Computed values

neutral aqueous hydrolysis of the Si–O linkage in a SiF3-OSi(NH2)3 cluster representing silicon oxynitride, +3 explicit H2O, pure H2O, associative by LC-ωPBE-D3(BJ)/SMD//B3LYP-D4 (remark: this method missed its lab check; the change with temperature is unreliable; a lower path may exist) -> log10 of the Eyring rate per bond in s⁻¹ (80 °C, in pure water) 4.0, log10 of the Eyring rate per bond in s⁻¹ (160 °C, in pure water) 5.8
oxidation of the Ga–P bond in the GaP cluster model GaCl2(H2O)-PH2 by H2O2 in aqueous solution, with 3 extra water molecules treated explicitly, 1 mol L⁻¹ etchant, oxidation via a multistep mechanism by r2SCAN-D4/SMD//B3LYP-D4 (remark: this method missed its lab check; the change with temperature is unreliable; B3LYP-D4 and ωB97M-V disagree, so the saddle may be misplaced; the metal has fewer neighbors than in many solids, so may react far more easily than its film; the metal may hold too few waters; ωB97M-V's barriers on metals are below measured ones) -> log10 of the Eyring rate per bond in s⁻¹ (80 °C, 1 mol/L of etchant) 4.6
aqueous-phase Si–C bond cleavage by H2O in SiF3-CH(SiH3)2 (SiC or SiCO cluster model), +3 explicit H2O, pure H2O, associative by LC-ωPBE-D3(BJ)/SMD//B3LYP-D4 (remark: this method missed its lab check; the change with temperature is unreliable) -> log10 of the Eyring rate per bond in s⁻¹ (80 °C, in pure water) -9.8, log10 of the Eyring rate per bond in s⁻¹ (160 °C, in pure water) -7.2
the aqueous cleavage of the Sn-O bond of Sn(CH3)(OH)2-OSn(OH)2CH3 (a cluster model of a tin-oxo resist) by H3PO4, 3 further explicit waters, etchant at 1 mol/L, a path on which the metal first binds the new group by r2SCAN-D4/SMD//B3LYP-D4 (remark: this method missed its lab check; the change with temperature is unreliable; the metal has fewer neighbors than in many solids, so may react far more easily than its film; the metal may hold too few waters; ωB97M-V's barriers on metals are below measured ones; forms with a further bridge, which can be much lower, were left out) -> log10 of the Eyring rate per bond in s⁻¹ (80 °C, 1 mol/L of etchant) 9.3, log10 of the Eyring rate per bond in s⁻¹ (160 °C, 1 mol/L of etchant) 9.8
the aqueous cleavage of the Ge-Si bond of Ge(OSiH3)2(SiH3)-SiH3 (a cluster model of SiGe under its native oxide) by F⁻, 3 further explicit waters, etchant at 1 mol/L, associative path by r2SCAN-D4/SMD//B3LYP-D4 (remark: this method missed its lab check; the change with temperature is unreliable; B3LYP-D4 and ωB97M-V disagree, so the saddle may be misplaced; ωB97M-V's barriers for Ge and SiGe are far above those from measured etch rates) -> log10 of the Eyring rate per bond in s⁻¹ (80 °C, 1 mol/L of etchant) -8.2
the aqueous cleavage of the Ga-As bond of GaCl2(H2O)-AsH2 (a cluster model of GaAs) by H3PO4, 3 further explicit waters, etchant at 1 mol/L, a path on which the metal first binds the new group by ωB97M-V/C-PCM//B3LYP-D4 (remark: this method missed its lab check; the change with temperature is unreliable; the metal has fewer neighbors than in many solids, so may react far more easily than its film; the metal may hold too few waters; ωB97M-V's barriers on metals are below measured ones) -> log10 of the Eyring rate per bond in s⁻¹ (80 °C, 1 mol/L of etchant) 1.4, log10 of the Eyring rate per bond in s⁻¹ (160 °C, 1 mol/L of etchant) 2.7
H3PO4-mediated Si–O bond hydrolysis in Si(OSiH3)2(OCH3)–OSiH3 (SiO2 cluster model) in water, explicit solvation by 3 further H2O, 1 mol dm⁻³ etchant, by an associative mechanism by ωB97M-V/C-PCM//B3LYP-D4 (remark: this method missed its lab check; the change with temperature is unreliable) -> log10 of the Eyring rate per bond in s⁻¹ (80 °C, 1 mol/L of etchant) -7.3, log10 of the Eyring rate per bond in s⁻¹ (160 °C, 1 mol/L of etchant) -5.8
the aqueous cleavage of the Hf-O bond of Hf(OH)3-OAl(OH)2(H2O) (a cluster model of doped or mixed HfO2) by acid hydrolysis with H3O⁺, 3 further explicit waters, etchant at 1 mol/L, hydrolysis by ωB97M-V/C-PCM//B3LYP-D4 (remark: this method missed its lab check; the change with temperature is unreliable; the metal has fewer neighbors than in many solids, so may react far more easily than its film; the metal may hold too few waters; ωB97M-V's barriers on metals are below measured ones; forms with a further bridge, which can be much lower, were left out) -> log10 of the Eyring rate per bond in s⁻¹ (80 °C, 1 mol/L of etchant) 4.8, log10 of the Eyring rate per bond in s⁻¹ (160 °C, 1 mol/L of etchant) 6.1
aqueous-phase oxidation of the germanium–silicon bond in Ge(SiH3)(OH)2-SiH3 (a model cluster for SiGe) using H2O2 as the oxidant along with NH3, microsolvated by 3 additional waters, 1 M etchant with its components preassociated, oxidation via a stepwise route by PBE0-D3(BJ)/SMD//B3LYP-D4 (remark: this method missed its lab check; the change with temperature is unreliable; ωB97M-V's barriers for Ge and SiGe are far above those from measured etch rates) -> log10 of the Eyring rate per bond in s⁻¹ (80 °C, 1 mol/L of preassociated etchant) 0.8
aqueous-phase Si–N bond cleavage by H2O in the silicon nitride model cluster Si(NH2)2F-NHSiH3, +4 explicit H2O, pure H2O, associative by r2SCAN-D4/SMD//B3LYP-D4 (remark: this method missed its lab check; the change with temperature is unreliable; ωB97M-V's Si-N barriers are far below those from measured etch rates) -> log10 of the Eyring rate per bond in s⁻¹ (80 °C, in pure water) 5.4, log10 of the Eyring rate per bond in s⁻¹ (160 °C, in pure water) 4.8
aqueous cleavage of the Sn-O bond of Sn(OH)3-OIn(OH)2(H2O) (a cluster model of an oxide of In, Ga, Zn or Sn, such as IGZO or ITO) by OH⁻, explicit solvation by 3 extra waters, 1 molar etchant, hydrolytic mechanism by PBE0-D3(BJ)/SMD//B3LYP-D4 (remark: this method missed its lab check; the change with temperature is unreliable; the metal has fewer neighbors than in many solids, so may react far more easily than its film; the metal may hold too few waters; ωB97M-V's barriers on metals are below measured ones; forms with a further bridge, which can be much lower, were left out) -> log10 of the Eyring rate per bond in s⁻¹ (80 °C, 1 mol/L of etchant) 7.2
aqueous cleavage of the Hf-O bond of Hf(OH)3-OAl(OH)2(H2O) (a cluster model of doped or mixed HfO2) by HF, 3 additional explicit water molecules, 1 M etchant, pathway in which the metal first binds the incoming group by r2SCAN-D4/SMD//B3LYP-D4 (remark: this method missed its lab check; the change with temperature is unreliable; the metal has fewer neighbors than in many solids, so may react far more easily than its film; the metal may hold too few waters; ωB97M-V's barriers on metals are below measured ones; forms with a further bridge, which can be much lower, were left out) -> log10 of the Eyring rate per bond in s⁻¹ (80 °C, 1 mol/L of etchant) 5.7
HCl-mediated In–O bond scission in [In(OH)3–OSi(OH)3]⁻ (In silicate cluster model) in water, microsolvated by 3 additional H2O, c(preassociated etchant) = 1 mol/L, entering ligand first adds to the metal center by r2SCAN-D4/SMD//B3LYP-D4 (remark: this method missed its lab check; the change with temperature is unreliable; the metal has fewer neighbors than in many solids, so may react far more easily than its film; the metal may hold too few waters; ωB97M-V's barriers on metals are below measured ones; forms with a further bridge, which can be much lower, were left out) -> log10 of the Eyring rate per bond in s⁻¹ (80 °C, 1 mol/L of preassociated etchant) 9.4
Si-O bond breaking by HF2⁻ in the water-solvated Si(CH3)2(OH)-OSi(OH)3 cluster model of a low-permittivity organosilicate, 3 more waters included explicitly, 1 mol dm⁻³ etchant, proceeds directly with no adduct by ωB97M-V/C-PCM//B3LYP-D4 (remark: this method missed its lab check; the change with temperature is unreliable; a lower path may exist) -> log10 of the Eyring rate per bond in s⁻¹ (80 °C, 1 mol/L of etchant) -0.8
cleavage of the Ti–O bond by HF in water for the Ti(OH)3-OTi(OH)3 cluster model of TiO2, 3 additional explicit water molecules, 1 M etchant, pathway in which the metal first binds the incoming group by PBE0-D3(BJ)/SMD//B3LYP-D4 (remark: this method missed its lab check; the change with temperature is unreliable; the metal has fewer neighbors than in many solids, so may react far more easily than its film; the metal may hold too few waters; ωB97M-V's barriers on metals are below measured ones; forms with a further bridge, which can be much lower, were left out) -> log10 of the Eyring rate per bond in s⁻¹ (80 °C, 1 mol/L of etchant) 6.3
OH⁻ attack on a Ga(OH)2(H2O)-AsH2 cluster representing GaAs with Ga–As bond rupture in aqueous medium, explicit solvation by 6 extra waters, 1 molar etchant, hydrolytic mechanism by r2SCAN-D4/SMD//B3LYP-D4 (remark: this method missed its lab check; the change with temperature is unreliable; rough, as its top isn't a saddle; the metal has fewer neighbors than in many solids, so may react far more easily than its film; the metal may hold too few waters; ωB97M-V's barriers on metals are below measured ones) -> log10 of the Eyring rate per bond in s⁻¹ (80 °C, 1 mol/L of etchant) 2.1
reaction of NH2OH, via its O atom, with the HfO2 cluster model Hf(OH)3-OHf(OH)3 that breaks the Hf–O bond in aqueous solution, 3 additional explicit water molecules, 1 M etchant, pathway in which the metal first binds the incoming group by PBE0-D3(BJ)/SMD//B3LYP-D4 (remark: this method missed its lab check; the change with temperature is unreliable; the metal has fewer neighbors than in many solids, so may react far more easily than its film; the metal may hold too few waters; ωB97M-V's barriers on metals are below measured ones; forms with a further bridge, which can be much lower, were left out) -> log10 of the Eyring rate per bond in s⁻¹ (80 °C, 1 mol/L of etchant) 4.0
aqueous cleavage of the Si-O bond of Si(OH)2-O in the ring Si(OH)2O(SiH2O) (a cluster model of strained SiO2) by water, +3 explicit H2O, pure H2O, associative by DLPNO-CCSD(T)/CBS//B3LYP-D4 plus ωB97M-V/SMD solvation (remark: this method missed its lab check; the change with temperature is unreliable) -> log10 of the Eyring rate per bond in s⁻¹ (80 °C, in pure water) 5.5, log10 of the Eyring rate per bond in s⁻¹ (160 °C, in pure water) 5.1
the aqueous cleavage of the Si-N bond of Si(OH)3-NHSiH3 (a cluster model of silicon nitride) by H2SO4, 3 further explicit waters, etchant at 1 mol/L, its parts already together, associative path by LC-ωPBE-D3(BJ)/SMD//B3LYP-D4 (remark: this method missed its lab check; the change with temperature is unreliable; ωB97M-V's Si-N barriers are far below those from measured etch rates) -> log10 of the Eyring rate per bond in s⁻¹ (80 °C, 1 mol/L of preassociated etchant) 6.7, log10 of the Eyring rate per bond in s⁻¹ (160 °C, 1 mol/L of preassociated etchant) 5.8
Si–Si scission by HF2⁻(aq) at SiH-Si in the Si(100) cluster model (dimer backbond, H-terminated Si9 cage), 3 more waters included explicitly, 1 mol dm⁻³ etchant, proceeds directly with no adduct by PBE0-D3(BJ)/SMD//B3LYP-D4 (remark: this method missed its lab check; the change with temperature is unreliable; a lower path may exist) -> log10 of the Eyring rate per bond in s⁻¹ (80 °C, 1 mol/L of etchant) -6.0
Si-Si scission by HF(aq) (Si model cluster: SiH(SiH3)(OH)-SiH3), explicit solvation by 3 further H2O, 1 mol dm⁻³ etchant, by an associative mechanism by PBE0-D3(BJ)/SMD//B3LYP-D4 (remark: this method missed its lab check; the change with temperature is unreliable) -> log10 of the Eyring rate per bond in s⁻¹ (80 °C, 1 mol/L of etchant) -1.7
aqueous cleavage of the Ge-O bond of Ge(GeH3)3-OH (a cluster model of germanium) by H2O2 (keeping its O-O bond), explicit solvation by 3 further H2O, 1 mol dm⁻³ etchant, by an associative mechanism by PBE0-D3(BJ)/SMD//B3LYP-D4 (remark: this method missed its lab check; the change with temperature is unreliable) -> log10 of the Eyring rate per bond in s⁻¹ (80 °C, 1 mol/L of etchant) -3.9
Si nitride Si-N bond cleavage by HF2⁻ (SiF3-N(SiH3)2 cluster, aqueous phase), explicit solvation by 3 further H2O, 1 mol dm⁻³ etchant, by an associative mechanism by PBE0-D3(BJ)/SMD//B3LYP-D4 (remark: this method missed its lab check; the change with temperature is unreliable; ωB97M-V's Si-N barriers are far below those from measured etch rates) -> log10 of the Eyring rate per bond in s⁻¹ (80 °C, 1 mol/L of etchant) 6.2
oxidation of In(OH)2(H2O)-PH2 (cluster representation of InP) at its In–P bond by the aqueous H2O2/H3O⁺ system, microsolvated by 3 additional waters, 1 M etchant with its components preassociated, oxidation via a stepwise route by LC-ωPBE-D3(BJ)/SMD//B3LYP-D4 (remark: this method missed its lab check; the change with temperature is unreliable; the metal has fewer neighbors than in many solids, so may react far more easily than its film; the metal may hold too few waters; ωB97M-V's barriers on metals are below measured ones) -> log10 of the Eyring rate per bond in s⁻¹ (80 °C, 1 mol/L of preassociated etchant) -6.1
the aqueous cleavage of the Si-H bond of SiH3-H by F⁻, 3 further explicit waters, etchant at 1 mol/L, associative path by ωB97M-V/C-PCM//B3LYP-D4 (remark: this method missed its lab check; the change with temperature is unreliable) -> log10 of the Eyring rate per bond in s⁻¹ (80 °C, 1 mol/L of etchant) -3.4
the aqueous cleavage of the Si-N bond of Si(OH)3-NHSiH3 (a cluster model of silicon nitride) by water (helped by F⁻), 3 further explicit waters, etchant at 1 mol/L, direct path with no adduct by LC-ωPBE-D3(BJ)/SMD//B3LYP-D4 (remark: this method missed its lab check; the change with temperature is unreliable; ωB97M-V's Si-N barriers are far below those from measured etch rates) -> log10 of the Eyring rate per bond in s⁻¹ (80 °C, 1 mol/L of etchant) -0.4
reaction of OH⁻ with GeH(GeH3)(OH)-H (a germanium cluster model) in water that breaks the Ge–H bond, explicit solvation by 3 further H2O, 1 mol dm⁻³ etchant, by an associative mechanism by PBE0-D3(BJ)/SMD//B3LYP-D4 (remark: this method missed its lab check; the change with temperature is unreliable; ωB97M-V's barriers for Ge and SiGe are far above those from measured etch rates) -> log10 of the Eyring rate per bond in s⁻¹ (80 °C, 1 mol/L of etchant) -5.0
H2PO4⁻ attack on an Al(OH)2(H2O)-NHAl(OH)2(H2O) cluster representing AlN with Al–N bond rupture in aqueous medium, 3 additional explicit water molecules, 1 M etchant, pathway in which the metal first binds the incoming group by PBE0-D3(BJ)/SMD//B3LYP-D4 (remark: this method missed its lab check; the change with temperature is unreliable; the metal has fewer neighbors than in many solids, so may react far more easily than its film; the metal may hold too few waters; ωB97M-V's barriers on metals are below measured ones; forms with a further bridge, which can be much lower, were left out) -> log10 of the Eyring rate per bond in s⁻¹ (80 °C, 1 mol/L of etchant) 6.4, log10 of the Eyring rate per bond in s⁻¹ (160 °C, 1 mol/L of etchant) 7.6
OH⁻ attack on a SiH3-GeH3 cluster representing SiGe with Si–Ge bond rupture in aqueous medium, explicit solvation by 3 further H2O, 1 mol dm⁻³ etchant, by an associative mechanism by LC-ωPBE-D3(BJ)/SMD//B3LYP-D4 (remark: this method missed its lab check; the change with temperature is unreliable; ωB97M-V's barriers for Ge and SiGe are far above those from measured etch rates) -> log10 of the Eyring rate per bond in s⁻¹ (80 °C, 1 mol/L of etchant) 2.7
splitting of Hf(OH)3-OHf(OH)3 (HfO2 model cluster) at the Hf–O bond by H2O2 (its O–O bond remaining unbroken) under aqueous conditions, 3 additional explicit water molecules, 1 M etchant, pathway in which the metal first binds the incoming group by ωB97M-V/C-PCM//B3LYP-D4 (remark: this method missed its lab check; the change with temperature is unreliable; the metal has fewer neighbors than in many solids, so may react far more easily than its film; the metal may hold too few waters; ωB97M-V's barriers on metals are below measured ones; forms with a further bridge, which can be much lower, were left out) -> log10 of the Eyring rate per bond in s⁻¹ (80 °C, 1 mol/L of etchant) 2.1
the aqueous cleavage of the Si-N bond of Si(NH2)2F-NH2 (a cluster model of silicon nitride) by acid hydrolysis with H3O⁺, 3 further explicit waters, etchant at 1 mol/L, associative path by DLPNO-CCSD(T)/CBS//B3LYP-D4 plus ωB97M-V/SMD solvation (remark: this method missed its lab check; the change with temperature is unreliable; ωB97M-V's Si-N barriers are far below those from measured etch rates) -> log10 of the Eyring rate per bond in s⁻¹ (80 °C, 1 mol/L of etchant) 4.7, log10 of the Eyring rate per bond in s⁻¹ (160 °C, 1 mol/L of etchant) 5.9
Si–Si scission by HF2⁻(aq) at Si(OH)-Si in the Si(100) cluster model (dimer backbond, H-terminated Si9 cage), explicit solvation by 3 further H2O, 1 mol dm⁻³ etchant, by an associative mechanism by PBE0-D3(BJ)/SMD//B3LYP-D4 (remark: this method missed its lab check; the change with temperature is unreliable) -> log10 of the Eyring rate per bond in s⁻¹ (80 °C, 1 mol/L of etchant) 2.0